[PET-OMat-S (machine-learned potential)] Co3ZnF8 (P2/m), +1.5% uniaxial strain along [010]: energy relative to the unstrained cell = 1.000 meV/atom, uniaxial stress, positive in tension = 1.737 GPa
[LAK] MoNbCN (P3m1, trigonal), under uniaxial strain of +1.5% in the [0001] direction, other dimensions fixed: density of states within about 0.2 eV of the Fermi level = 0.274 states/eV per atom, mean Fermi velocity = 3.637 10⁵ m/s
[SCAN] HfZrTiS6 (P3m1) (remark: doubtful: it includes the strain energy of another functional's geometry): formation energy = -1.34 eV per atom
[HSE06@PBE] Al₄TeSe₂S (P3m1, trigonal), under uniaxial strain of +1.6% in the [11̄00] direction, other dimensions fixed: calculated band gap = 1.21 eV